Calculated properties

Calculations on the (11-20) trigonal CsCaInBr<sub>6</sub> surface in P312 (film 14.4 angstroms in thickness) with mBEEF yield an ionization energy of 7.15 eV.
With MS-PBEl, we obtain for the (110) orthorhombic Au<sub>4</sub>Ag<sub>3</sub> surface in Immm (film 11.7 angstroms in thickness) (remark: doubtful: it includes the strain energy of another functional's geometry) a surface energy per unit area of 0.85 J/m².
Calculations on Cs3RbGd4Se8 in R-3m with DFT-PBEsol yield a single-crystal elastic constant C33 of 71.05 GPa, a single-crystal elastic constant C44 of 23.17 GPa, a highest Gamma-point phonon wavenumber of the calculated cell of 165.7 cm⁻¹, a highest spin moment of any atom of 6.941 μB, an energy relative to the composition-weighted average of RbGdSe<sub>2</sub> and CsGdSe<sub>2</sub> in their R-3m forms of 3.372 meV atom⁻¹ and a polycrystalline Poisson's ratio ν (Hill average) of 0.255.
Calculations on N substituting for S (site 6 of 7) in Ta3WS7Se in Cm (1 in 21) with BEEF-vdW yield a density of states within about 0.4 eV of the Fermi energy of 0.490 states/eV per atom.
With v2-sregTM, we obtain for rhombohedral ZrCo<sub>3</sub>B<sub>2</sub> in R-3m a density of states within about 0.4 eV of the Fermi energy of 0.543 states/eV per atom.
With DFT-r2SCAN, we obtain for a neutral aluminum-site vacancy (VAl) in tetragonal Ta<sub>2</sub>MoAlN<sub>2</sub> in P4/nmm (48-atom supercell, referenced to the pure elements) (remark: doubtful) a formation energy E<sub>f</sub> of -0.43 eV.
With EAM (force field), we obtain for Co4Pd4PtNi4 in I4/m an average volume per atom of 12.6 Å^3/atom.
Calculations on orthorhombic HfIrGe in Pnma with DFT-HSE06 yield a density of states within about 0.4 eV of the Fermi energy of 0.432 states/eV per atom.
With DFT-PBEsol, we obtain for a (001) film of Sr2SbBr (about 10 Å thick ({100} on the underlying cubic axes), with As for the outermost Sb) an ionization energy of 3.52 eV.
Calculations on the (001) orthorhombic ScPdGa surface in Pnma (film 15.0 angstroms in thickness) with DFT-PBEsol yield a surface energy per unit area of 1.96 J/m².
With DFT-HSE06, we obtain for the (110) tetragonal Ti<sub>2</sub>Ga<sub>3</sub> surface in P4/m (film 17.6 angstroms in thickness) a density of states within about 0.2 eV of the Fermi energy of 0.445 states/eV per atom.
With HSE06@PBE, we obtain for orthorhombic bismuth selenide chloride in Pnma a calculated energy gap of 2.39 eV.
With r2SCAN+D3(BJ), we obtain for S substituting for O (2-fold site) in SrAl2Ge2O8 in P-3 (1 in 24) an energy of substitution of 3.72 eV.
Calculations on an atomically thin sheet of monoclinic ordered Hf<sub>0.6</sub>Ti<sub>0.4</sub>S<sub>0.4</sub>Se<sub>1.6</sub> in C2/m (thickness of 2 layers) with HSE06+D3(BJ) (remark: doubtful: this k-mesh is coarse for a metal) yield an ionization energy of 5.93 eV.
Calculations on orthorhombic Mg<sub>8</sub>PdAu<sub>2</sub> in Immm with r2SCAN+SOC (remark: doubtful: it includes the strain energy of another functional's geometry) yield a heat of formation of -0.43 eV per atom.
With DFT-r2SCAN, we obtain for a neutral tantalum-site vacancy (VTa) (next to 12 Fe, 1 Ga and 3 Nb) in trigonal Ta<sub>2</sub>NbFe<sub>8</sub>Ga in P3m1 (supercell size: 36 atoms) (remark: doubtful) a density of states within about 0.4 eV of the Fermi energy of 0.881 states/eV per atom, a spin polarization around the Fermi energy of -1.85 % and a highest spin moment of any atom of 2.156 μB.